{"compound": "Ba2FeTiO6", "space_group": "I4/mmm", "method": "DFT-r2SCAN", "largest atomic magnetic moment [μB]": 3.00, "saturation magnetization [T]": 0.00, "energy gain of the FM state over the most stable alternative spin configuration [meV per magnetic atom]": -14.8}
{"compound": "RbMn4AsSe3", "space_group": "Cmcm", "method": "r²SCAN+rVV10", "largest atomic magnetic moment [μB]": 4.00, "saturation magnetization [T]": 0.00, "energy gain of the FM state over the most stable alternative spin configuration [meV per magnetic atom]": -446}
{"compound": "LuMnCoSi2", "space_group": "I-4m2", "method": "DFT-r2SCAN", "largest atomic magnetic moment [μB]": 2.89, "saturation magnetization [T]": 0.55, "spin polarization ratio at the Fermi energy (absolute value) [%]": 62, "energy gain of the FM state over the most stable alternative spin configuration [meV per magnetic atom]": 10}
{"compound": "VMnB4", "space_group": "P6/mmm", "method": "DFT-r2SCAN", "largest atomic magnetic moment [μB]": 3.12, "saturation magnetization [T]": 0.18, "spin polarization ratio at the Fermi energy (absolute value) [%]": 64, "energy gain of the FM state over the most stable alternative spin configuration [meV per magnetic atom]": -75}
{"compound": "SrMn6PdO12", "space_group": "Immm", "method": "DFT-r2SCAN", "largest atomic magnetic moment [μB]": 4.28, "saturation magnetization [T]": 1.20, "spin polarization ratio at the Fermi energy (absolute value) [%]": 100, "energy gain of the FM state over the most stable alternative spin configuration [meV per magnetic atom]": 9}
{"compound": "Zr2Fe3Si", "space_group": "P63/mmc", "method": "DFT-PBE", "largest atomic magnetic moment [μB]": 1.65, "saturation magnetization [T]": 0.53, "spin polarization ratio at the Fermi energy (absolute value) [%]": 7, "energy gain of the FM state over the most stable alternative spin configuration [meV per magnetic atom]": 5}
{"compound": "Fe3Br5F2", "space_group": "C2/m", "method": "r²SCAN+U+rVV10", "largest atomic magnetic moment [μB]": 3.95, "saturation magnetization [T]": 0.00, "energy gain of the FM state over the most stable alternative spin configuration [meV per magnetic atom]": -19}
{"compound": "EuIr2GeAs", "space_group": "I4mm", "method": "DFT-r2SCAN", "largest atomic magnetic moment [μB]": 6.79, "saturation magnetization [T]": 0.00, "spin polarization ratio at the Fermi energy (absolute value) [%]": 0.0, "energy gain of the FM state over the most stable alternative spin configuration [meV per magnetic atom]": -12}
{"compound": "Ba8Mn2O9", "space_group": "P-4m2", "method": "DFT-r2SCAN", "largest atomic magnetic moment [μB]": 3.70, "saturation magnetization [T]": 0.00, "spin polarization ratio at the Fermi energy (absolute value) [%]": 0.0, "energy gain of the FM state over the most stable alternative spin configuration [meV per magnetic atom]": -151}
{"compound": "quadruple perovskite Cu3CdFe4O12", "method": "DFT-r2SCAN", "largest atomic magnetic moment [μB]": 3.14, "saturation magnetization [T]": 0.80, "spin polarization ratio at the Fermi energy (absolute value) [%]": 74}
{"compound": "YUAs2", "space_group": "R-3m", "method": "DFT-r2SCAN", "largest atomic magnetic moment [μB]": 2.38, "saturation magnetization [T]": 0.00, "spin polarization ratio at the Fermi energy (absolute value) [%]": 0.0, "energy gain of the FM state over the most stable alternative spin configuration [meV per magnetic atom]": -13}
{"compound": "LiFe2O3", "space_group": "Cc", "method": "r²SCAN+U", "largest atomic magnetic moment [μB]": 3.79, "saturation magnetization [T]": 0.00, "energy gain of the FM state over the most stable alternative spin configuration [meV per magnetic atom]": -99}
{"compound": "Co2NbSi", "space_group": "Fm-3m", "method": "DFT-r2SCAN", "largest atomic magnetic moment [μB]": 1.41, "saturation magnetization [T]": 0.68, "spin polarization ratio at the Fermi energy (absolute value) [%]": 80}
{"compound": "CeV4B4", "space_group": "Immm", "method": "DFT-r2SCAN", "remark": "the magnetic order is undecided", "largest atomic magnetic moment [μB]": 0.73, "saturation magnetization [T]": 0.00, "spin polarization ratio at the Fermi energy (absolute value) [%]": 0.0, "energy gain of the FM state over the most stable alternative spin configuration [meV per magnetic atom]": -2}
{"compound": "Ba3MoTc2O9", "space_group": "P4/mmm", "method": "r²SCAN+U", "largest atomic magnetic moment [μB]": 1.48, "saturation magnetization [T]": 0.00, "spin polarization ratio at the Fermi energy (absolute value) [%]": 0.0, "energy gain of the FM state over the most stable alternative spin configuration [meV per magnetic atom]": -293}
{"compound": "cesium europium chloride", "space_group": "Pnma", "method": "r²SCAN+rVV10", "largest atomic magnetic moment [μB]": 6.85, "saturation magnetization [T]": 0.48, "energy gain of the FM state over the most stable alternative spin configuration [meV per magnetic atom]": 1}